Formula, Symmetry, Case, Theory, Remark, HSE06 conduction band offset relative to cubic SiC [eV], HSE06 valence band offset (hole barrier) from cubic SiC [eV], Lowest carrier injection barrier from cubic-phase SiC calculated with HSE06 for the lowest-energy facet [eV]
praseodymium disilicate (Pr2Si2O7), P-1, "(001) face, against: SiC", "band alignment (HSE06, as a correction to r²SCAN)", 4f levels left out, 2.96, 1.17, 1.17
Hf2B2O7, Pnma, "(100) face, against: SiC", "band alignment (HSE06, as a correction to r²SCAN)", -, 2.77, 1.57, 1.57